Calculated properties

Calculations on the recoil ejection of O from the surface of initially bare TiN(100), then modified (N replaced by 2 O: 2.8 per nm²) (kick along the outward normal to the O atom, which has 1 O-Ti bond to the surface and is outermost, 0.71 nm² cell at 0 K, one trajectory after a recoil of 8.519 eV) with r2SCAN molecular dynamics yield a peak magnitude of the restoring force acting on the O recoil of 6.79 eV/Å, a vertical distance risen by O at the point of strongest force of 0.44 angstrom, a trajectory angle to the surface normal upon detachment of the oxygen of 1 °, a kinetic energy of O parallel to the surface at the moment of escape of 0.00 eV, an instantaneous kinetic energy of the substrate atoms as the O breaks clear of 0.12 eV and a max atomic displacement (slab atoms, at the time of O escape) of 0.38 angstrom.